Computed values

With SCAN, we obtain for V2H (space group C222) (on the lattice of Ta2H) a density of states within about 0.2 eV of the Fermi level of 0.861 states/eV per atom and a mean Fermi velocity of 2.536 10⁵ m/s.
Calculations on La$_{4}$Se$_{3}$SCl$_{4}$ (space group Pm) (+2.4% biaxial strain in the (001) plane) with DFT-PBEsol (remark: without LO-TO splitting) yield a highest zone-center phonon of 241 cm-1.
Calculations on MgLa$_{2}$YN (space group P4/mmm) with r2SCAN-L yield a volume of 25.2 Å³/atom.
With DFT-HSE06, we obtain for CaLaRu$_{2}$Sn$_{2}$ (space group P4mm) (+3% biaxial strain in the (001) plane) a volume of 25.4 Å³/atom.
Calculations on HfCuGeSi (space group P4/nmm) with DFT-PBEsol yield a density of states within about 0.2 eV of the Fermi level of 0.401 states/eV per atom, a shear modulus (Hill average) of 87.72 GPa, a Young's modulus (Hill average) of 217.5 GPa, an elastic constant C11 of 235.0 GPa, an elastic constant C12 of 97.25 GPa and an elastic constant C13 of 97.54 GPa.
With r2SCAN+D3(BJ)-ATM, we obtain for CaPdAlGe (space group R3m) a density of states within about 0.2 eV of the Fermi level of 0.507 states/eV per atom, a mean Fermi velocity of 5.201 10⁵ m/s, a Drude plasma energy (mean over directions) of 4.725 eV, a Drude plasma energy (in the basal plane) of 4.931 eV, a Drude plasma energy (along c) of 4.282 eV and a resistivity times mean free path, ρλ (mean over directions) of 13.44 10⁻¹⁶ Ω m².
Calculations on MnPtNi$_{2}$ (space group P4/mmm) with DFT-PBEsol yield a lowest optical phonon at the zone centre (negative if imaginary) of 161.8 cm⁻¹.
Calculations on V$_{2}$WB$_{6}$ (space group R$\bar{3}$m) with DFT-HSE06 yield a bulk modulus of 328 GPa.
With DFT-r2SCAN, we obtain for ZrSn$_{2}$O$_{6}$ (space group P$\bar{3}$1m) a formation energy of -2.40 eV/atom.
With DFT-r2SCAN, we obtain for PtAl (space group P4/nmm) a density of states within about 0.4 eV of the Fermi level of 0.264 states/eV per atom.
With DFT-PBEsol, we obtain for Ni$_{3}$In (space group Pm$\bar{3}$m) (+2% uniaxial strain along [110]) a density of states within about 0.2 eV of the Fermi level of 1.046 states/eV per atom, a mean Fermi velocity of 2.284 10⁵ m/s, a spin polarisation near the Fermi level of -46.35 %, a largest spin moment on one atom of 0.260 μB, an energy relative to the unstrained cell of 2.883 meV/atom and a uniaxial stress, positive in tension of 3.487 GPa.
Calculations on LiAgRuH6 (space group P-6m2) with DFT-PBEsol yield a formation energy of 0.17 eV/atom.